Computed values

Within DFT-r2SCAN, Al5PSb4 (11-20) (R3m, no. 160) (4.3 Å thick layer) is found to have a surface energy of 0.51 J/m².
A 2D form of ZrSeTe (P2_1/m, no. 11) (2-layer-thick film) was studied in HSE06+D3(BJ), where its calculated smallest direct gap equals 0.455 eV.
The neutral lanthanum vacancy in La2RuZn3 (R-3m, no. 166) (24-atom host supercell, chemical potentials taken from the elemental phases) was studied in DFT-r2SCAN, where its formation energy equals 0.92 eV.
Neutral calcium on the yttrium site in SrCa2YSe4 (P2/m, no. 10) (32-atom host supercell, chemical potentials taken from the elemental phases) was studied in PET-OMat-S (machine-learned potential), where its formation energy equals -0.63 eV.